Calculated properties

Q: What does B1WC give for Bi2TlO4F in C2/m (on the lattice of Bi2InO4F)?
A: The calculated minimum direct energy gap is 2.850 eV.

Q: What does GW (G0W0 from r2SCAN) give for Au2SiS3 in Cc (cell parameters taken from Au2GeS3)?
A: The calculated minimum direct energy gap is 1.823 eV.

Q: What does MVS give for V2SrO6 in C2/m (cell parameters taken from CaV2O6)?
A: The calculated minimum direct energy gap is 3.356 eV.

Task: estimate the CAM-B3LYP result for GaInSSe in P3m1 ((0001) biaxial strain, ε_∥ = +1.5%, ε_⊥ = 0).
Answer: calculated minimum direct energy gap 3.587 eV